LDA run on indium gallium phosphide InGaP2 in P3m1, #156, (11-20) face, slab thickness = 6.0 Å finished: E_vac − E_CBM = 4.73 eV
PBE+D3(BJ) run on CdHgBe2S4 in P3m1, (11-20) surface, 7.5 Å film finished: E_vac − E_CBM = 3.60 eV
PBE+D3(BJ) run on Al2PAs in R3m, #160, (11-20) face, slab thickness = 5.9 Å finished: E_vac − E_CBM = 5.13 eV
PBE+D3(BJ) run on Sn2S3Se in Pmc21, #26, free-standing 2D crystal, 1-layer slab (remark: doubtful) finished: E_vac − E_CBM = 5.33 eV